Computed values

Compound & Space group & Case & Functional & Remark & Result \\
\hline
Ag$_3$GeS$_4$ & I$\bar{4}$2m, #121 & He$_\text{i}^{0}$, 32-atom cell & DFT-PBEsol & - & electronic density of states near the Fermi level (within about 0.4 eV) 0.494 states/eV per atom \\
In6AlGaAs6P2 & I4/mmm & - & DFT-PBEsol & - & volume per atom 21.1 Å³ per atom \\
Al$_5$CuHf & P4/mmm, #123 & Zn$_\text{Cu}$, 1 in 4 & DFT-r2SCAN & - & electronic density of states near the Fermi level (within about 0.4 eV) 0.406 states/eV per atom \\
Hg$_2$Cd$_3$Se$_2$Te$_3$ & Cm, #8 & V$_\text{Te}^{0}$ (next to 4 Cd), 30-atom cell & TPSSh & - & calculated largest energy gap near the Fermi level 1.397 eV; calculated energy of the lowest unoccupied state relative to the highest occupied state 1.397 eV \\
MnFe2Ni2 & R-3m & (0001) surface, 8.0 Å film & DFT-r2SCAN & - & electronic density of states near the Fermi level (within about 0.2 eV) 0.953 states/eV per atom; spin polarization ratio near the Fermi energy -62.89 %; largest local magnetic moment (spin contribution) 3.773 μ_B \\
Pd$_2$Y$_3$ & P4/mbm, #127 & - & DFT-HSE06 & - & electronic density of states near the Fermi level (within about 0.2 eV) 0.598 states/eV per atom \\
InAl$_2$B$_3$P$_3$Sb$_3$ & P31m, #157 & - & DFT-r2SCAN & - & CBM effective mass 0.27 mₑ \\
AlGa$_2$Ca & Pnma, #62 & (0 0 1) surface plane, 5.6 Å film & DFT-PBEsol & - & surface energy per unit area 0.94 J/m² \\
In$_3$Mg$_4$ & Immm, #71 & - & DFT-r2SCAN & - & lattice constant a 3.273 Å; b lattice parameter 4.357 Å; unit cell dimension c 22.16 Å; volumetric mass density 4.641 g/cm³; mean nearest-neighbour distance 3.116 Å; shortest interatomic contact 3.097 Å \\
Al$_2$Ga$_3$PAs$_4$ & Cm, #8 & Sb$_\text{As}$ (next to 1 Al and 3 Ga), 1 in 12 & DFT-HSE06 & - & calculated largest energy gap near the Fermi level 1.774 eV; calculated energy of the lowest unoccupied state relative to the highest occupied state 1.774 eV \\
CuAgSr$_6$ & P$\bar{3}$1c, #163 & Pt$_\text{Ag}$, 1 in 4 & DFT-HSE06 & - & substitutional energy -1.88 eV \\
Ti3AgCu4 & Pmm2 & neutral Ag vacancy, 32-atom cell, from the pure elements & N12 & doubtful: it includes the strain energy of another functional's geometry & ΔE$_f$ 1.21 eV \\